First-principles data

According to HSE06, Co8Mn3AlGa4 (space group Pm-3m) has a total magnetic moment per atom of 1.22 μB per atom.
According to WC, cubic Laves phase EuRh2 (-3.6% biaxial strain in the (001) plane, other dimensions held) has a total magnetic moment per atom of 2.11 μB per atom.
At the PBEsol level, gadolinium(III) hydride (GdH3) (space group P63/mmc, no. 194) shows a total magnetic moment per atom of 1.75 μB per atom.
According to WC, HfMnRhCo (space group F-43m) has a total magnetic moment per atom of 1.23 μB per atom.